Task: estimate the PBE0-D3(BJ)/SMD//B3LYP-D4 result for the aqueous cleavage of the Ga-O bond of Ga(OH)2(H2O)-OIn(OH)2(H2O) (a cluster model of an oxide of In, Ga, Zn or Sn, such as IGZO or ITO) by F⁻ (3 further explicit waters, etchant at 1 mol/L, a path on which the metal first binds the new group) (remark: this method missed its lab check; the change with temperature is unreliable; the metal has fewer neighbors than in many solids, so may react far more easily than its film; the metal may hold too few waters; ωB97M-V's barriers on metals are below measured ones; forms with a further bridge, which can be much lower, were left out).
Answer: per-bond log10 TST rate (rate in s⁻¹) for 1 M etchant at T = 80 °C 8.0

Q: What does r²SCAN-D4/SMD//B3LYP-D4 give for the reaction of In(OH)2(H2O)–NHIn(OH)2(H2O) (model compound for InN) with HF and the H3O⁺ ion that cleaves the In–N linkage in water (reactants plus 3 explicit H2O, preformed etchant complex conc. 1 M, incoming group attaches to the metal first) (remark: this method missed its lab check; the change with temperature is unreliable; the metal has fewer neighbors than in many solids, so may react far more easily than its film; the metal may hold too few waters; ωB97M-V's barriers on metals are below measured ones; forms with a further bridge, which can be much lower, were left out)?
A: The lg(k/s⁻¹) per bond from Eyring theory at 80 °C and c(preassociated etchant) = 1 mol/L is 3.0.

Q: What does PBE0-D3(BJ)/SMD//B3LYP-D4 give for the aqueous oxidation of the Ge-H bond of GeH(SiH3)(OH)-H (a cluster model of SiGe) by peracetic acid (3 further explicit waters, etchant at 1 mol/L, one-step oxidation) (remark: this method missed its lab check; the change with temperature is unreliable; B3LYP-D4 and ωB97M-V disagree, so the saddle may be misplaced; ωB97M-V's barriers for Ge and SiGe are far above those from measured etch rates)?
A: The per-bond log10 TST rate (rate in s⁻¹) for 1 M etchant at T = 80 °C is -2.1.

Task: estimate the PBE0-D3(BJ)/SMD//B3LYP-D4 result for the aqueous cleavage of the Si-O bond of Si(OH)2-O in the ring Si(OH)2O(SiH2O)4 (a cluster model of SiO2) by H3PO4 (microsolvated by 3 extra waters, 1 mol/L etchant, associative route) (remark: this method missed its lab check; the change with temperature is unreliable).
Answer: per-bond log10 TST rate (rate in s⁻¹) for 1 M etchant at T = 80 °C 1.4 and per-bond log10 TST rate (rate in s⁻¹) for 1 M etchant at T = 160 °C 1.4

Task: estimate the ωB97M-V/C-PCM//B3LYP-D4 result for the splitting of the silicon model compound SiF3-SiH3 at the Si-Si bond by HF in water (microsolvated by 3 extra waters, 1 mol/L etchant, associative route) (remark: this method missed its lab check; the change with temperature is unreliable; a lower path may exist).
Answer: per-bond log10 TST rate (rate in s⁻¹) for 1 M etchant at T = 80 °C -5.3

Task: estimate the r²SCAN-D4/SMD//B3LYP-D4 result for the silicon nitride wet-etch step in which H2O cleaves the Si-N bond of the model cluster Si(NH2)3-NHSi(NH2)3 in aqueous solution (associative reaction in pure water with 3 more waters included explicitly) (remark: this method missed its lab check; the change with temperature is unreliable; ωB97M-V's Si-N barriers are far below those from measured etch rates).
Answer: log10 k (Eyring, per bond, k in s⁻¹, 80 °C, pure water) 2.5 and log10 k (Eyring, per bond, k in s⁻¹, 160 °C, pure water) 2.7

Task: estimate the ωB97M-V/C-PCM//B3LYP-D4 result for Si–O bond cleavage in Si(OCH2CH3)3-OCH2CH3 by H2O in the aqueous phase (associative reaction in pure water with 3 more waters included explicitly) (remark: this method missed its lab check; the change with temperature is unreliable).
Answer: log10 k (Eyring, per bond, k in s⁻¹, 80 °C, pure water) -5.7 and log10 k (Eyring, per bond, k in s⁻¹, 160 °C, pure water) -4.2

Task: estimate the LC-ωPBE-D3(BJ)/SMD//B3LYP-D4 result for the aqueous cleavage of the Si-O bond of SiF2-O in the ring SiF2O(SiH2O)4 (a cluster model of SiO2) by water (helped by H3PO4) (3 further explicit waters, etchant at 1 mol/L, associative path) (remark: this method missed its lab check; the change with temperature is unreliable).
Answer: per-bond log10 TST rate (rate in s⁻¹) for 1 M etchant at T = 80 °C 2.4 and per-bond log10 TST rate (rate in s⁻¹) for 1 M etchant at T = 160 °C 2.1

Task: estimate the r²SCAN-D4/SMD//B3LYP-D4 result for the wet chemical oxidation of the In-As bond in InAs (cluster model In(OH)2(H2O)-AsH2) by aqueous H2O2 (extra explicit H2O: 3, etchant: 1 mol/L, reaction type: multistep oxidation) (remark: this method missed its lab check; the change with temperature is unreliable; B3LYP-D4 and ωB97M-V disagree, so the saddle may be misplaced; the metal has fewer neighbors than in many solids, so may react far more easily than its film; the metal may hold too few waters; ωB97M-V's barriers on metals are below measured ones).
Answer: per-bond log10 TST rate (rate in s⁻¹) for 1 M etchant at T = 80 °C 2.0

Q: What does ωB97M-V/C-PCM//B3LYP-D4 give for the Si(NH2)3-NH2 + H2SO4 reaction in water (Si–N bond breaking, silicon nitride cluster model) (associative reaction path, 1 M etchant as a preformed complex, 3 added explicit waters) (remark: this method missed its lab check; the change with temperature is unreliable; ωB97M-V's Si-N barriers are far below those from measured etch rates)?
A: The lg(k/s⁻¹) per bond from Eyring theory at 80 °C and c(preassociated etchant) = 1 mol/L is 7.5 and the lg(k/s⁻¹) per bond from Eyring theory at 160 °C and c(preassociated etchant) = 1 mol/L is 8.9.

Q: What does PBE0-D3(BJ)/SMD//B3LYP-D4 give for the reaction of F⁻(aq) with the low-k SiOCH model cluster Si(OSiH3)(CH3)2-OSiH3 that breaks the Si–O bond (3 more waters included explicitly, 1 mol dm⁻³ etchant, proceeds directly with no adduct) (remark: this method missed its lab check; the change with temperature is unreliable; a lower path may exist)?
A: The per-bond log10 TST rate (rate in s⁻¹) for 1 M etchant at T = 80 °C is -7.2.

Task: estimate the ωB97M-V/C-PCM//B3LYP-D4 result for the aqueous cleavage of the Si-Cl bond of Si(OSiH3)(OH)2-Cl (a cluster model of SiO2 with leftover Cl) by water (+3 explicit H2O, pure H2O, direct, no adduct) (remark: this method missed its lab check; the change with temperature is unreliable).
Answer: log10 k (Eyring, per bond, k in s⁻¹, 80 °C, pure water) 5.5 and log10 k (Eyring, per bond, k in s⁻¹, 160 °C, pure water) 5.5

Q: What does DLPNO-CCSD(T)/CBS//B3LYP-D4 plus ωB97M-V/SMD solvation give for water attack on B(OH)2–OSi(OH)3 with B–O bond rupture in the aqueous phase (molecular model of borosilicate glass) (associative reaction in pure water with 3 more waters included explicitly) (remark: this method missed its lab check; the change with temperature is unreliable)?
A: The log10 k (Eyring, per bond, k in s⁻¹, 80 °C, pure water) is 1.8 and the log10 k (Eyring, per bond, k in s⁻¹, 160 °C, pure water) is 2.1.

Q: What does ωB97M-V/C-PCM//B3LYP-D4 give for the aqueous cleavage of the Si-O bond of Si(OH)2F-OSi(OH)3 (a cluster model of SiO2) by H2F3⁻ (3 further explicit waters, etchant at 1 mol/L, associative path) (remark: this method missed its lab check; the change with temperature is unreliable)?
A: The per-bond log10 TST rate (rate in s⁻¹) for 1 M etchant at T = 80 °C is 6.9.

Q: What does LC-ωPBE-D3(BJ)/SMD//B3LYP-D4 give for the aqueous oxidation of the Ge-H bond of Ge(SiH3)2F-H (a cluster model of SiGe) by HO2⁻ (3 further explicit waters, etchant at 1 mol/L, multistep oxidation) (remark: this method missed its lab check; the change with temperature is unreliable; ωB97M-V's barriers for Ge and SiGe are far above those from measured etch rates)?
A: The per-bond log10 TST rate (rate in s⁻¹) for 1 M etchant at T = 80 °C is -7.7.

Task: estimate the r²SCAN-D4/SMD//B3LYP-D4 result for the aqueous cleavage of the Si-O bond of Si(CH3)3-OSi(OH)3 (a cluster model of a silylated oxide or low-k film) by F⁻ (microsolvated by 3 extra waters, 1 mol/L etchant, associative route) (remark: this method missed its lab check; the change with temperature is unreliable).
Answer: per-bond log10 TST rate (rate in s⁻¹) for 1 M etchant at T = 80 °C -2.0